Formula & Space group & Case & Method & Remark & Isotropic ⁹¹Zr HFCC [MHz] \\
\hline
ordered Hf0.5Zr0.5O2 & Pc & F_O-N_O complex, polar orthorhombic phase, Hf and Zr in alternate (001) planes, charge -1, spin 1/2, on the O site with 1 Hf and 2 Zr at a mean 2.11 Å and the O site with 2 Hf and 2 Zr at a mean 2.19 Å, about C1 symmetry, nucleus: Zr with 6 O at 2.11 to 2.41 Å and 1 F at 2.17 Å, with the most spin & PBEsol on HSE06 geometries & hardly checked against measurements for such a metal; much of the isotropic part may be the PAW potential's error; the isotropic part is numerically unsure by about 3 MHz; the orbital term is left out, and may be large; the isotropic part lacks core polarization & 50.7 \\
monoclinic ZrO2 & P21/c & F_O-Y_Zr complex, charge -1, spin 1/2, on the O site with 3 Zr at a mean 2.09 Å, about C1 symmetry, nucleus: Zr with 7 O at 2.08 to 2.26 Å, 3.24 Å from the atom with the most spin & r²SCAN on HSE06 geometries & hardly checked against measurements for such a metal; much of the isotropic part may be the PAW potential's error; the isotropic part is numerically unsure by about 3 MHz; the orbital term is left out, and may be large; the isotropic part lacks core polarization; in a test radical the isotropic part was over 25% off the all-electron value & 27.2 \\